Simulation summary

formula & space group & theory & remark & bulk over shear modulus & longitudinal sound speed [km/s] & transverse sound speed [km/s] & mean sound speed [km/s] & Debye temperature [K] & minimum lattice thermal conductivity [W/(m K)] \\
\hline
Zr2Ni4AlSb & P-3m1 & r2SCAN & metallic, and in good metals electrons carry most of the heat & 2.12 & 5.80 & 3.12 & 3.49 & 419 & 1.1 \\